[rev-vdW-DF2 on r2SCAN+rVV10 geometries] glassy SrTiO3, reaction Ti-O + HF → Ti-F + H-O of one molecule with one Ti-O bond, min. found across such bonds (remark: the same calculation in r2SCAN+rVV10 missed its lab check on reaction energies; a learned potential made the glass; the search is unsure in glasses with a metal; the attacked bond doesn't fully break): reaction energy (from the free gas and the empty glass, negative if favourable) = -1.92 eV
[r2SCAN on HSE06 geometries] InP, sulfur-on-phosphorus substitution paired with an indium vacancy, charge 0, spin 1, about Cs symmetry, nucleus: In with 4 P at 2.54 to 2.56 Å, 2.55 Å from the atom with the most spin, mean of 2 alike (remark: the ground state is unsure; the isotropic part lacks core polarization; in a test radical the isotropic part was over 25% off the all-electron value): isotropic ¹¹⁵In hyperfine coupling a = -47.8 MHz, axial ¹¹⁵In hyperfine coupling b (A∥ = a + 2b) = -0.99 MHz